First-principles data

A Zn atom (with a share of the trapped electrons; neighbours O at 1.89 and 2.11 Å; nearest metal Zn at 2.40 Å; 4.18 Å from the defect) at interstitial H (charge -1; as a hydroxyl; nearest metals Zn at 2.3 Å, Zn at 2.3 Å, Ga at 2.4 Å, Zn at 2.4 Å and Zn at 2.6 Å) in amorphous Ga-Zn mixed oxide with a molar Ga-to-Zn ratio of 1:5 was studied in DFT-r2SCAN (remark: not checked against measurements; a learned potential made the glass; it may ionize in a larger cell; metals trap two of the electrons, and in HSE06 such forms are almost never as stable as charge +1; without the cell's charged background, about 0.2 eV higher per unit of positive charge; with the core hole its sign may differ), where its initial-state ΔBE(Zn 1s) vs. the Zn mean in the defect-free film equals 0.55 eV and its change in the atom's initial-state Zn 1s binding energy on introducing the defect equals 0.14 eV. Within DFT-r2SCAN, a Zn atom (bonded to 4 O; 3.43 Å from the defect) at interstitial H (charge -1; as a hydroxyl; nearest metals Ga at 2.4 Å, Zn at 2.5 Å, Ga at 2.7 Å, Zn at 2.8 Å and Ga at 2.9 Å) in amorphous Ga-Zn mixed oxide with a molar Ga-to-Zn ratio of 2:1 (remark: not checked against measurements; a learned potential made the glass; metals trap two of the electrons; includes a lasting rearrangement of the glass; without the cell's charged background, about 0.2 eV higher per unit of positive charge; with the core hole its sign may differ) is found to have an initial-state ΔBE(Zn 1s) vs. the Zn mean in the defect-free film of -0.56 eV and a change in the atom's initial-state Zn 1s binding energy on introducing the defect of -0.22 eV.